Simulation summary

According to HSE06, In2MgTe4 (space group Ama2) has an E_form of -0.61 eV/atom. At the MACE-MPA-0 (machine-learned potential) level, GaInNi6N (space group F-43m) shows an E_form of -0.17 eV/atom. According to rev-vdW-DF2, Pt2Se3S (space group P2/m) has an E_form of -0.39 eV/atom. At the PBEsol level, Y2PTe (space group R3m) shows an E_form of -1.61 eV/atom. According to MACE-MPA-0 (machine-learned potential), TaPd9In2 (space group I4/mmm) has an E_form of -0.49 eV/atom. According to r2SCAN+SOC, La8Sb2Te4SeS (space group C2/m) (remark: doubtful: it includes the strain energy of another functional's geometry) has an E_form of -1.89 eV/atom. At the PET-OMat-S (machine-learned potential) level, Al4Cr3MnB4 (space group Cm) shows an E_form of -0.37 eV/atom. At the PET-OMat-S (machine-learned potential) level, In2Pt4YCa (space group P-6m2) shows an E_form of -0.85 eV/atom. At the rMS-RPBEl level, AgY2 (space group P-62m) (remark: doubtful: it includes the strain energy of another functional's geometry) shows an E_form of -0.22 eV/atom. According to PBEsol, CaMg5Ag2 (space group Immm) has an E_form of -0.15 eV/atom. At the vdW-DF-cx level, RhNi3 (space group Pm-3m) (remark: doubtful: it includes the strain energy of another functional's geometry) shows an E_form of 0.04 eV/atom. According to PBEsol, VMo (space group Pm-3m) has an E_form of -0.13 eV/atom. At the WC level, Zn2Cd2S3Se (space group Cm) (remark: doubtful: it includes the strain energy of another functional's geometry) shows an E_form of -0.68 eV/atom. At the PBEsol level, Cu3Ni (space group Pmmn) shows an E_form of 0.02 eV/atom. At the PBEsol level, Ga2ZnS2Se2 (space group P1) shows an E_form of -0.68 eV/atom. According to PBEsol, Pd2SrSi2 (space group I4/mmm) has an E_form of -0.80 eV/atom. At the r2SCAN+D3(BJ) level, CdGeO3 (space group C2/c) (remark: doubtful: it includes the strain energy of another functional's geometry) shows an E_form of -1.66 eV/atom. According to PET-OMat-S (machine-learned potential), Pd4LaGe2 (space group P42/mnm) has an E_form of -0.75 eV/atom. At the TM level, an ultrathin sheet of InSbSe3 (space group Cmc21) (1L nanosheet) (remark: doubtful: it includes the strain energy of another functional's geometry) shows an E_form of -0.39 eV/atom. According to r2SCAN, BiMnZr3Sc3Sb (space group P-6) has an E_form of -0.50 eV/atom. At the PBEsol level, VCrFe4Pt18 (space group I4/mmm) (remark: not the ground state) shows an E_form of -0.23 eV/atom. According to PET-OMAD-S (machine-learned potential), Bi2AuRb2Cs3 (space group R-3m) has an E_form of -0.42 eV/atom. At the BEEF-vdW level, Ta16AlGa (space group C2/m) (remark: doubtful: it includes the strain energy of another functional's geometry) shows an E_form of -0.02 eV/atom. At the r2SCAN level, PtLa2Si2 (space group C2/m) (remark: doubtful: it includes the strain energy of another functional's geometry) shows an E_form of -1.07 eV/atom. At the HSE06 level, GaKH2 (space group Cmcm) (remark: doubtful: it includes the strain energy of another functional's geometry) shows an E_form of -0.25 eV/atom. At the PBEsol level, SrPdAs (space group P63/mmc) shows an E_form of -0.96 eV/atom. According to MACE-MPA-0 (machine-learned potential), Zr2Co2Sn (space group Cmmm) has an E_form of -0.42 eV/atom. At the r2SCAN level, GaB3P4 (space group Amm2) shows an E_form of -0.17 eV/atom. Experiment gives NbI5 (phase not stated) a formation enthalpy of -270.7 kJ/mol (298 K). According to SOGGA, NbI5 (space group P21/c) (remark: doubtful: it includes the strain energy of another functional's geometry) has an E_form of -0.65 eV/atom. According to PBEsol, Cu4PtRh (space group P4/mmm) has an E_form of -0.01 eV/atom. Experiment gives NiS (R3m) a formation enthalpy of -82 kJ/mol (millerite, 298.15 K). At the PBEsol level, millerite (NiS) (space group R3m) shows an E_form of -0.47 eV/atom. At the BLYP+D3 level, Al5P4Sb (space group I-4) (remark: doubtful: it includes the strain energy of another functional's geometry) shows an E_form of -0.78 eV/atom.